- CH3N(a) → CH2N(a) + H(a) on the Ru(0001) facet: RPBE//rev-vdW-DF2 (remark: not checked against measurements) energy of reaction with all species adsorbed separately 0.12 eV
- bare molybdenum(110), reaction [C4H9S]* + MoOCl4 → Cl* + [C4H9S]MoOCl3* at a full inhibitor layer of butanethiol (bound by BuSH → C4H9S* + ½ H2; 5.9 per nm²), 1.54 nm² cell: r2SCAN+rVV10 (remark: not checked against measurements) reaction energy before product desorption, relative to the separated reactants -2.31 eV, reaction energy from the separated reactants to the separated products 0.91 eV